First-principles data

## CoCu₂Ge [Pmmn]
DFT (r2SCAN) results
bulk modulus K: 143 GPa

## Al₂Hg₃Li₂Mg₂S₉ [P1]
r2SCAN+rVV10 results
bulk modulus K: 54 GPa

## CoNi₃Pt₂ [P2/c]
DFT (r2SCAN) results
bulk modulus K: 213 GPa

## Co₆Lu₅Ni₅ [Imm2]
DFT (r2SCAN) results
bulk modulus K: 131 GPa

## AgLaO₇Ta₂ [Imma]
DFT (r2SCAN) results
bulk modulus K: 178 GPa

## CGaS₂Zr₂ [P3̄m1]
DFT (r2SCAN) results
bulk modulus K: 77 GPa

## AlCl₄In [P2₁/c]
DFT (r2SCAN) results
bulk modulus K: 8 GPa

## CaLi₂Ni₃O₈ [P4₃32]
DFT (r2SCAN) results
bulk modulus K: 116 GPa

## CsCuHfSe₃ [P2₁/m]
r2SCAN+rVV10 results
bulk modulus K: 37 GPa

## Ca4Pb4Mg4W3TeO24 [P1]
r2SCAN+rVV10 results
bulk modulus K: 147 GPa

## HgMnTe3O12 [P21/c]
r2SCAN+U results
bulk modulus K: 61 GPa

## AlAuPd₆ [I4₁/amd]
DFT (r2SCAN) results
bulk modulus K: 181 GPa

## InLaSe [P4/nmm]
r2SCAN+rVV10 results
bulk modulus K: 58 GPa

## C₅Nb₄W [I4/m]
DFT (r2SCAN) results
bulk modulus K: 326 GPa

## Ge₅La₈Pd [I4̄]
DFT (r2SCAN) results
bulk modulus K: 51 GPa

## Ir₃Re [P6₃/mmc]
DFT (r2SCAN) results
bulk modulus K: 392 GPa